{"formula": "clean NiSi(010) (Pnma setting, b the shortest axis)", "case": "P atom (bonded to 3 H, and to Ni of the surface) of intact adsorbed PH3, areal coverage of 0.89 per square nanometer", "xc": "r2SCAN+rVV10", "remark": "the thin slab distorts; the surface is metastable, as it has a lower form; at best metastable, as a reacted form is lower", "minimum bond distance r_min(P–H) [Å]": 1.41, "largest bonded P–H distance [Å]": 1.42, "bond length between adsorbate P and surface Ni [Å]": 2.18, "height relative to the topmost heavy atom of the surface before adsorption [Å]": 2.3}
{"formula": "gas-phase dissociation AlH2(OSiMe3) → AlH2 + OSiMe3", "xc": "ωB97M-V//ωB97X-D3(BJ)", "remark": "not checked against measurements", "ΔE_diss(0 K) [eV]": 5.83}
{"formula": "gas-phase reaction Cu(iPr-amd) → CuH + CH3CH(CH3)NC(CH3)NC(CH3)CH3", "case": "iPr-amd: N,N'-diisopropylacetamidinate", "xc": "CCSD(T)//PBE0-D3(BJ)", "remark": "not checked against measurements", "enthalpy change for the reaction at 298 K [kJ mol⁻¹]": 149.2}
{"formula": "reaction TiCpNCl2* → TiCpCl2* + N* on N/Ti-terminated TiN(100)", "xc": "rev-vdW-DF2", "remark": "this method puts whole depositions too far uphill", "ΔE of reaction with adsorbates at infinite separation [eV]": 1.45}
{"formula": "Sr-Hf co-doped wurtzite AlN with 25% Sr and 25% Hf on the cation sites", "case": "σ = 0, monodomain, single SQS configuration, Al24Sr12Hf12N48", "xc": "r2SCAN", "remark": "the same calculation in r2SCAN+rVV10 missed its lab check", "piezoelectric charge coefficient (d33) [pm/V]": 18.7, "piezoelectric charge coefficient (d31) [pm/V]": -7.0, "piezoelectric charge coefficient (d15) [pm/V]": -4.6, "thin-film piezoelectric coefficient d33,f along c, substrate-clamped [pm/V]": 10.21}
{"formula": "the reaction Ir(CH2CHCH2)(CO)3* + O* → Ir(CO)3* + CH2CH(CH2)O* on Ir(111)", "xc": "r2SCAN+rVV10//rev-vdW-DF2", "remark": "the same calculation in rev-vdW-DF2 missed its lab check; a bond is so stretched that an adsorbate may be little more than its pieces; a ligand is bound by another atom than usual; the saddle is only one stage's, and another may be higher; the barrier may be far too high, as the path may not begin at the reactant's lowest pose; DFT didn't follow the whole path", "activation barrier with respect to the separately adsorbed reactants [eV]": 2.74}
{"formula": "amorphous SiO2 film surface with an areal OH density of 4.1/nm²", "case": "reaction O-[C8H11O2Si]* + HfCp(NMe2)3 → O-Hf(C5H5)(NMe2)2* + [C8H11O2Si]NMe2 (HfCp(NMe2)3 = (cyclopentadienyl)tris(dimethylamido)hafnium) at a full inhibitor layer of trimethoxy(phenyl)silane (bound by SiPh(OMe)3 + H* → SiC8H11O2* + CH4O; 2.1 per nm²), less one molecule per cell,, lateral cell area: 1.45 nm²", "xc": "r2SCAN+rVV10", "remark": "not checked against measurements; one patch of a glass that a learned potential made; the reference layer relaxed to a lower form; the slab has a lower form", "reaction energy from the separated reactants to the adsorbed products [eV]": -0.03, "ΔE_rxn (separated reactants → separated products) [eV]": 0.05}
{"formula": "InGaZnO4", "sg": "P2/m", "case": "tungsten atom occupying an indium lattice site paired with an interstitial hydrogen atom (W_In–H_i), cation-ordered structure, In site coordinated by 6 O, average distance 2.19 Å, total magnetic moment 1 μB for q = +3 and 2 μB for q = +2", "xc": "HSE06", "remark": "the pair isn't bound at some charges; from an extrapolated curve; such barriers missed their lab check, and real ones can be far lower", "classical electron capture barrier at charge +3 from the configuration coordinate diagram [eV]": 0.03, "electron capture barrier from Marcus theory (initial charge state +3) [eV]": 0.03, "Marcus activation energy for hole capture by the defect in charge state +2 [eV]": 0.67}
{"formula": "a free-standing (010) film of 6 cation layers cut from monoclinic (P21/c) HfO2", "case": "with 2 H2O taken up on each face per 26 Å² cell", "xc": "r2SCAN+rVV10", "remark": "not checked against measurements", "mean interplanar spacing of cation planes 1 and 2 over both film surfaces, indexed from each surface inwards [Å]": 2.596, "mean interplanar spacing of cation planes 2 and 3 over both film surfaces, indexed from each surface inwards [Å]": 2.595, "mean interplanar spacing of cation planes 3 and 4 over both film surfaces, indexed from each surface inwards [Å]": 2.592}
{"formula": "AlH3(N(CH3)3) adsorbed on Al-terminated Al3Ta(110) precovered with 3.6 N(CH3)2 per nm²", "case": "simulation cell of 1.4 nm² in the surface plane", "xc": "rev-vdW-DF2", "remark": "this method missed its lab check on clean surfaces; an adsorbed state may be short-lived", "adsorption energy E_ads (negative = bound) [eV]": -0.51}
{"formula": "the reaction cyclo[CH(O)CHCHCHCHCH]* + O* → cyclo[CCH(O)CHCHCHCH]* + OH* on Mo(111)", "xc": "RPBE//rev-vdW-DF2", "remark": "not checked against measurements", "ΔE of reaction with adsorbates at infinite separation [eV]": 0.22}
{"formula": "clean (100) surface of silicon with buckled dimers in a p(2×2) arrangement", "case": "one impact of a neutral 5 eV Cl atom, incident perpendicular to a 0 K slab, targeted 0.1 Å from the uppermost Si atom, undeflected path passing 0.10 Å from a top Si atom and 1.82 Å from one 1.4 Å below the top", "xc": "PBEsol on r2SCAN geometries", "remark": "not checked against measurements; one trajectory, not a mean", "lasting energy change (of the relaxed slab holding the Cl and whatever left it, at rest, over the untouched slab and the free projectile) [eV]": -3.92}
{"formula": "Pt", "sg": "Fm-3m", "case": "Zr_Pt at the (111) CTB", "xc": "RPBE on r2SCAN geometries", "remark": "not checked against measurements", "segregation energy at the site closest to the fault plane (negative = bound) [eV]": -0.043, "segregation energy at the lowest-energy site near the fault (negative = bound) [eV]": -0.097}
{"formula": "clean Si(001)-2×1, with its top layer of Ge", "case": "reaction P2(g) → P2* (adsorption of a growth species), 2.36 nm² cell", "xc": "rev-vdW-DF2//r2SCAN+rVV10", "remark": "not checked against measurements", "E_ad (< 0 for a bound adsorbate) [eV]": -2.05}
{"formula": "the reaction SiF3I* → SiF3* + I* on Si/Ti-terminated C54-TiSi2(131) (axes a < b < c)", "xc": "rev-vdW-DF2", "remark": "this method missed its lab check", "E_TS − E_IS, with the adsorbed reactant as initial state [eV]": 0.12, "transition-state level on the energy profile, with the gas-phase reactant as zero [eV]": -0.75}
{"formula": "[NbO2(OH)3]2− in water", "case": "distorted trigonal bipyramidal, singlet", "xc": "ωB97M-V/SMD//B3LYP-D4 with no outer waters", "HOMO eigenvalue [eV]": -9.472, "lowest virtual orbital energy ε_L (possibly a diffuse state) [eV]": 0.938, "implicit-solvent free energy of solvation [kJ mol⁻¹]": -938.4, "dipole moment relative to the centre of mass [D]": 3.93}